With LDA+SOC, we obtain for rock-salt CaSe in Fm-3m a computed Eg of 1.68 eV. In the lab, it shows a band gap of 3.85 eV (NaCl type, single crystal, 2 K, indirect, X conduction band to Gamma valence band). Calculations on Mn2La2O3Te2 in I4/mmm (-2.4% biaxial (100) strain at constant perpendicular cell length) with TPSS yield a maximum spin magnetic moment on a single atom of 4.093 μB. With PET-OMat-S (machine-learned potential), we obtain for Cu2Si in Fm-3m a bulk modulus K of 115 GPa. Calculations on Ru2CaSiP in I4mm with AM05 yield a volume of 16.0 Å³/atom. With r²SCAN, we obtain for RhKCs2Cl6 in Fm-3m an effective mass of electrons of 0.97 mₑ. With rVV10, we obtain for hexagonal Sb2Te (uniaxial strain ε = -0.8% along [1-100]) a frequency of the lowest Γ-point optical mode (negative values denote imaginary frequencies) of 25.49 cm^-1. With optB88-vdW, we obtain for CaSc2Rh3 in P4/mmm (on the lattice of CaSc2Pt3) an average DOS within approximately ±0.2 eV of the Fermi level of 0.419 states/eV per atom. Calculations on GaZn2AuBa in I4mm with r²SCAN yield a c-axis resistivity scaling figure of merit (ρ0λ) of 24.39 10⁻¹⁶ Ω m². Calculations on GaNi2Co in P4/mmm with HSE (remark: doubtful) yield a bulk modulus K of 141 GPa. With GGA-PBEsol, we obtain for Ir2Pt in P-3m1 a bulk modulus K of 351 GPa. Calculations on GaIn2Ir3Hf3Mg3 in Imm2 with vdW-DF3-opt1 (remark: doubtful: it includes the strain energy of another functional's geometry) yield a heat of formation of -0.48 eV/atom. Calculations on Ga3AlP4 in P3m1 (sheared by +3.6% between the [0001] and [1-100] axes) with r²SCAN yield a strain energy of 3.682 meV/atom and a tangential stress of 1.608 GPa. With HSE, we obtain for VGaO4 in Cmcm a computed Eg of 4.71 eV. With GGA-PBEsol, we obtain for Ir9Nb2Ti in P-3m1 a heat of formation of -0.68 eV/atom. With r²SCAN, we obtain for GaZn3ScSe6 in R3m (remark: doubtful: the result may have an error that comes from the set-up or the analysis) a mean distance between the Se site and its first-shell neighbors of 2.575 Å. With GGA-PBEsol, we obtain for BiAg3Se4 in C2/m a heat of formation of -0.13 eV/atom.